DFT results

Within RPBE//rev-vdW-DF2, the surface reaction CH2CHCHC(a) → CHCHCHC(a) + H(a) on the Si termination of TiSi(210) (unit cell axes b < c < a) is found to have a forward activation barrier from the adsorbed reactant of 0.92 eV.